Calculated properties

## a-InGaZnO$_4$ obtained at a quenching rate of 270 K ps⁻¹, O atom (bonded to 3 In and 1 Zn; 2.76 Å from the defect) at interstitial H (charge -1; as H on metal; nearest metals Zn at 1.6 Å, In at 1.9 Å, Zn at 2.9 Å, In at 3.1 Å and Ga at 3.2 Å)
r²SCAN results
remark: such values missed their lab check; a learned potential made the glass; usually not the lowest form at this charge
¹⁷O quadrupole coupling constant (C_Q): 1.20 MHz
η (EFG): 0.81

## a-Ga$_2$O$_3$, O atom (bonded to 3 Ga; 3.08 Å from the defect) at interstitial H (charge +1; as a hydroxyl; nearest metals Ga at 2.4 Å, Ga at 2.4 Å, Ga at 2.7 Å, Ga at 2.7 Å and Ga at 2.7 Å)
HSE06 on r2SCAN geometries results
remark: such values missed their lab check; a learned potential made the glass
¹⁷O quadrupole coupling constant (C_Q): 6.29 MHz

## amorphous In-Ga-Zn-O (In:Ga:Zn = 4:1:1), O atom (bonded to 2 In and 1 Ga; 2.55 Å from the defect) at interstitial H (charge -1; as a hydroxyl; nearest metals Ga at 2.3 Å, In at 2.4 Å, In at 2.6 Å, Zn at 2.7 Å and In at 2.7 Å)
LAK on r2SCAN geometries results
remark: such values missed their lab check; a learned potential made the glass; metals trap two of the electrons, and in HSE06 such forms are almost never as stable as charge +1; the sign means little, as η is near 1
¹⁷O quadrupole coupling constant (C_Q): -3.27 MHz

## amorphous In-Ga-Zn-O (In:Ga:Zn = 4:2:3), O atom (bonded to 3 In and 1 Zn; 2.24 Å from the defect) at interstitial H (charge +1; as a hydroxyl; nearest metals Zn at 2.3 Å, Zn at 2.4 Å, Zn at 2.4 Å, In at 2.5 Å and Ga at 3.0 Å)
LAK on r2SCAN geometries results
remark: such values missed their lab check; a learned potential made the glass
¹⁷O quadrupole coupling constant (C_Q): 1.97 MHz